DFT results

Q: What does DD-PBE0 on HSE06 geometries give for an As–B defect pair (As_{N}–B_{Ga}) in GaN (gallium nitride) (charge +1, spin 1/2, about Cs symmetry, nucleus: Ga with 4 N at 1.93 to 2.01 Å, 4.77 Å from the atom with the most spin, mean of 2 alike) (remark: the isotropic part lacks core polarization)?
A: The isotropic hf interaction constant a of ⁶⁹Ga is 13.0 MHz and the Ga-69 dipolar hyperfine constant A_dip (A∥ = A_iso + 2A_dip) is 7.32 MHz.

Task: estimate the r2SCAN on HSE06 geometries result for an In–vacancy defect pair (In_{Ga}–Vac_{O}) in beta-Ga2O3 (C2/m) (charge +1, spin 1/2, on the Ga site with 4 O at a mean 1.84 Å and the O site with 3 Ga at a mean 1.91 Å, about Cs symmetry, nucleus: Ga with 6 O at 1.92 to 2.08 Å, 3.53 Å from the atom with the most spin, mean of 2 alike) (remark: this charge is never the stable one; the isotropic part lacks core polarization; in a test radical the isotropic part was over 25% off the all-electron value).
Answer: isotropic hf interaction constant a of ⁶⁹Ga 28.4 MHz and Ga-69 dipolar hyperfine constant A_dip (A∥ = A_iso + 2A_dip) 1.10 MHz